Computed values

Q: What does r2SCAN give for a neutral Li vacancy in LiAgCl2 (space group No. 122) (32-site supercell)?
A: The M_tot per cell is 1 μB and the highest spin magnetic moment among all atomic sites is 0.121 μB.

Task: estimate the r2SCAN result for Rb3LiAg2Sb2 (space group No. 6).
Answer: calculated energy band gap 1.10 eV

Q: What does r2SCAN give for a Co dopant on a Fe site in Nb2V3Fe (space group No. 166) (on 1 of 4 sublattice sites)?
A: The density of states within about 0.4 eV of the Fermi energy is 1.008 states/eV per atom.

Task: estimate the vdW-DF3-opt2 result for Hf2PtSe4TeS (space group Cm).
Answer: V/N 23.8 Å³/atom